Computed values

compound; space group; system; theory; result
Cs2ZrI3Cl3; Fmm2; tellurium-on-chlorine substitution (site 2 of 2), 8.33% Te-doped; DFT-r2SCAN; calculated gap between filled and empty levels 0.899 eV
VIr3; Pm-3m; Sn substituting for V, 1 in 8; DFT-PBEsol; substitution energy 1.65 eV